Calculated properties

When a t-ZrO2 (101) slab in vacuum (P42/nmc, 5 cation layers) (reference cell for hkl: 3.6 × 3.6 × 5.2 Å, O → NH substitutions per face: 2 per 45 Å²) is calculated with r2SCAN+rVV10 (remark: not checked against measurements; sensitive to the arrangement of H; the k-mesh can miss a band edge), the ionisation energy (mean of both faces) is 5.51 eV, the electron affinity (mean of both faces) is 2.02 eV and the calculated band gap (counting any surface states) is 3.49 eV.

When a slab model of the orthorhombic Pbcn HfO2 (001) surface (free-standing, 2 cation layers) (indices in the a, b, c = 4.9, 5.7, 5.2 Å setting, adsorbate-free) is calculated with one-shot HSE06 on r2SCAN+rVV10 orbitals and geometries (remark: not checked against measurements; the film left that phase as it relaxed, and what it became depends on the search; the k-mesh can miss a band edge), the ionisation energy (mean of both faces) is 7.86 eV, the electron affinity (mean of both faces) is 2.07 eV and the calculated band gap (counting any surface states) is 5.78 eV.